LuBi2O4Cl (P4/mmm) by DFT-HSE06 -> computed energy gap 2.49 eV
WPd2Ag (P4/mmm), +1.5% biaxial strain in the (001) plane, other dimensions held by DFT-HSE06 -> computed energy gap 0.00 eV
CdZn2SeTe2 (Imm2) by DFT-r2SCAN -> computed energy gap 1.21 eV
MgZn5Te6 (P3m1) by DFT-HSE06 -> computed energy gap 2.25 eV